Simulation summary

Ga2NAs (P3m1), +0.5% biaxial strain in the (11-20) plane by SevenNet-0 (machine-learned potential) => lowest q = 0 optical phonon frequency ν_opt (minus sign if imaginary) 42.65 cm^-1
WVN (P2/m, no. 10) by PET-OMAD-S (machine-learned potential) => atomic volume 11.0 Å^3/atom
Pb3Sn2S4Se (R3m, no. 160), -1.6% biaxial strain in the (0001) plane by DFT (LDA) => atomic volume 24.0 Å^3/atom
MgSnTe2 (P3m1, no. 156) by SevenNet-l3i5 (machine-learned potential) => atomic volume 35.6 Å^3/atom
TaW2MoAs4 (Amm2) by r²SCAN+SOC => electronic density of states near the Fermi level (within about 0.2 eV) 0.379 states/eV per atom
VMn3Ge2C2 (P3m1, no. 156) by DFT-PBEsol => lowest q = 0 optical phonon frequency ν_opt (minus sign if imaginary) 101.7 cm^-1
MgZn2SSe2 (I-4m2, no. 119), +3% biaxial strain in the (100) plane by DFT-PBEsol (remark: without LO-TO splitting) => highest Γ-point phonon frequency 326 cm^-1
ScPtCd (I4mm, no. 107), on the lattice of ScPtAu by WC => electronic density of states near the Fermi level (within about 0.2 eV) 0.329 states/eV per atom, average vF 5.296 10⁵ m/s
L10 AuCu (P4/mmm), -0.8% uniaxial strain along [001] by DFT-PBEsol (remark: doubtful) => average vF 9.421 10⁵ m/s
α-PbO2-type GeO2 (Pbcn), +4.5% shear strain between [010] and [100] by r²SCAN+D3(BJ)-ATM => strain energy Es 10.32 meV per atom, shear stress σs 8.040 GPa
matlockite-type BaFI (P4/nmm, no. 129) by SCAN => calculated electronic band gap 4.53 eV
Cs3RbS2 (P-4m2) by DFT-PBEsol (remark: without LO-TO splitting) => highest Γ-point phonon frequency 176 cm^-1